crystal; symmetry; system; theory; diagonal element of the isotropic on-site force-constant matrix of B [eV/Å²]
MgO; Fm-3m; B on O's site, neutral, 3 unpaired electrons; HSE06; 14.0